First-principles data

Compound  Space group  System  Theory  Result
orthorhombic YRhIn2  Cmcm  -  GGA-PBEsol  formation energy -0.67 eV/atom
InBiV2O8  P2/c  2 + 2 superlattice  r²SCAN  strong-absorption edge at α = 10 × 10⁴ cm⁻¹ 2.724 eV; optical reflectivity at a wavelength of 589 nm 22.42 %; real part of the complex refractive index at 589 nm 2.799; extinction coefficient κ (λ = 589 nm) 0.000; real part of the complex refractive index at 193 nm 2.512
tetragonal Ga2SSe2  I4_1md  -  RS-DDH  median optical excitation energy 6.760 eV
tetragonal YGe2  I4_1/amd  -  r²SCAN  formation energy -0.58 eV/atom
cubic Ti3Ni  Pm-3n  -  r²SCAN  calculated band gap Eg 0.00 eV
Ta3Zn  Pm-3n  -  r²SCAN  cell volume per atom 17.1 Å^3/atom
hexagonal ordered Zr0.5Ti0.5Te  P-6m2  superlattice with 1/1 periodicity  GGA-PBEsol  optical reflectivity at a wavelength of 589 nm 46.77 %; real part of the complex refractive index at 589 nm 3.521; extinction coefficient κ (λ = 589 nm) 2.453; real part of the complex refractive index at 193 nm 1.754; extinction coefficient κ (λ = 193 nm) 2.423
orthorhombic InAl2PSb2  Imm2  -  r²SCAN  electron effective mass 0.21 m0